First-principles data

formula, symmetry, system, method, remark, result
SrBa₂O₃, "Cmcm, no. 63", at a pressure of 1.5 GPa, HSE06, -, computed energy band gap 4.00 eV
Ag₂CaSe₂, "P3̄m1, no. 164", -, PBEsol, -, min. optical phonon freq. at Γ (imag. as negative) 65.15 cm-1
SnKFI₂, "P2₁/m, no. 11", "under biaxial strain of +3% in the (001) plane, other dimensions fixed", r²SCAN+D3(BJ), -, min. optical phonon freq. at Γ (imag. as negative) 29.14 cm-1
Al₃Nb₂, "P4/m, no. 83", -, r2SCAN, -, mean atomic volume 16.4 Å^3/atom
Pb4CGe3, Amm2, -, r2SCAN, -, theoretical density 7.052 g cm⁻³; average nearest-neighbor distance 2.474 Å; cell parameter a 3.237 Å; b-axis length 9.475 Å; lattice parameter c 16.25 Å; mean radius of the first coordination shell around the lead site 2.956 Å
Cu₄P, "I4/m, no. 87", lattice fixed to that of Cu₄As, LDA, -, density of states N(E) averaged over approximately EF ± 0.2 eV 0.309 states/eV per atom
AlPt₂Ti, "Fm3̄m, no. 225", -, r2SCAN, -, min. optical phonon freq. at Γ (imag. as negative) -51.18 cm-1
MnP-type vanadium monosulfide, -, "[001], [100] shear strain component = +1.5%", PBEsol, without LO-TO splitting, highest optical phonon frequency at Γ 421 cm-1